At the LDA level, NbFeIrNi in Pmmm (spins up-up-down) shows a DOS within ~0.4 eV of E_F of 0.820 states/eV per atom, a near-E_F spin polarization of -11.66 %, a highest spin moment of any atom of 1.424 Bohr magnetons and an energy relative to the FM-initialized state of 41.03 meV per Fe atom.

At the RPA@r²SCAN level, TiV2C2 in Immm shows a formation energy from the elements of -0.6 eV per atom.

At the PBEsol level, barium copper titanium sulfide (BaCu2TiS4) in I222 (under an applied pressure of 1.5 GPa) shows a directionally averaged hole effective mass (harmonic mean) of 0.336 m_0.

At the TASK level, CuNCO in Cm (uniaxial [010] strain of +2.4%) (remark: doubtful) shows a directionally averaged hole effective mass (harmonic mean) of 4.390 m_0.

At the MS-B86bl level, ordered In0.5Al0.25Ga0.25S in P1 (remark: doubtful: it includes the strain energy of another functional's geometry) shows a configurational energy relative to the ordered C2 structure containing 100% unlike pairs of -0.446 meV per atom.

According to LDA, Sc2Si4O11 in P-1 (remark: doubtful) has a directionally averaged hole effective mass (harmonic mean) of 5.990 m_0.

According to PBEsol, Sr2Ti2Sb2OF2 in I4/mmm (under biaxial strain of +0.75% in the (001) plane) has a DOS within ~0.2 eV of E_F of 0.400 states/eV per atom, a total energy per atom referenced to zero strain of 1.099 meV per atom and an avg. in-plane stress (+ = tension) of 1.169 GPa.

According to PBEsol, calcium cobalt germanide (CaCoGe) in C2/m (under an applied pressure of 6 GPa) has a transverse acoustic velocity v_T in polycrystalline form of 2.707 km/s and a Debye temperature from elastic wave velocities of 346.4 K.

According to SG4, Sn4SO7 in R3 has a volume of 12 Å³ per atom.

At the RPA@r²SCAN level, magnesium chromium fluoride (MgCrF5) in C2/c shows a formation energy from the elements of -3.2 eV per atom.

According to r2SCAN, CoCuAl intermetallic in F-43m has a formation energy from the elements of 0.3 eV per atom.

According to HSE06, nickel palladium silicide (NiPd5Si3) in I-4m2 (uniaxial [100] strain of -1.5%) has a DOS within ~0.2 eV of E_F of 0.319 states/eV per atom, a total energy per atom referenced to zero strain of 1.554 meV per atom and a uniaxial stress σ (positive in tension) of 1.050 GPa.